Calculated properties

Crystal; Space group; Theory; Remark; Result; experiment
V6GeSb; Pm-3; DFT-r2SCAN; -; "shear modulus 78 GPa; Young's modulus 207 GPa"; -
LaCrS3; Pnma; r²SCAN+rVV10; -; "density 4.87 g/cm³; energy above competing phases -34 meV/atom; cohesive energy 5.27 eV/atom"; LaCrS3 (triclinic): density = 4.24 g/cm³ (single crystal, X-ray density)
Li5CrS3; P4/nmm; DFT-r2SCAN; -; volume 15.5 Å³/atom; -
U3IrSb4; I-42d; DFT-PBE; -; "largest atomic moment 1.98 μB; magnetisation 0.30 T; size of the spin polarisation at Fermi level 82 %; lead of parallel spins over the best other order 14 meV per magnetic atom"; -
MnCrS2; Pmc2_1; r²SCAN+rVV10; the magnetic order is undecided; "largest atomic moment 4.05 μB; magnetisation 0.14 T; size of the spin polarisation at Fermi level 100 %; lead of parallel spins over the best other order -120 meV per magnetic atom"; -
FeCoAl; P-3m1; DFT-r2SCAN; -; "density 6.86 g/cm³; cohesive energy 4.60 eV/atom"; -
Na2CdSe2; C2/m; DFT-HSE06; -; formation energy -1.03 eV/atom; -
Rb2Mn3Se4; C222; DFT-r2SCAN; -; magnetic moment 0.56 μB/atom; -
ScF3; Pnma; DFT-r2SCAN; -; "density 3.98 g/cm³; energy above competing phases 33 meV/atom; cohesive energy 5.89 eV/atom"; "density = 4 g/cm³ (ScF3(II), orthorhombic, X-ray density, metastable phase made at 100 kbar); ScF3 (Pm-3m): cohesive energy = 5.86 eV per atom (heats of formation)"
TiCrAs; Pnma; DFT-r2SCAN; -; volume 14.9 Å³/atom; -
YNiO3; C2/m; r²SCAN+U; -; formation energy -2.46 eV/atom; -
K2Na2TeO5; C2; r²SCAN+rVV10; -; formation energy -1.66 eV/atom; -
Na2PO3; C2/m; DFT-r2SCAN; -; volume 13.0 Å³/atom; -
L21 Co2MnAl; -; DFT-PBE; -; "density 7.18 g/cm³; energy above competing phases -44 meV/atom; cohesive energy 4.69 eV/atom; states at Fermi level 0.41 per eV per atom"; -
Ba3MoTc2O9; P4/mmm; r²SCAN+U; -; "largest atomic moment 1.48 μB; magnetisation 0.00 T; size of the spin polarisation at Fermi level 0.0 %; lead of parallel spins over the best other order -293 meV per magnetic atom"; -
FeBe3; I4/mmm; DFT-r2SCAN; -; "largest atomic moment 1.77 μB; magnetisation 0.00 T; size of the spin polarisation at Fermi level 0.0 %; lead of parallel spins over the best other order -64 meV per magnetic atom"; -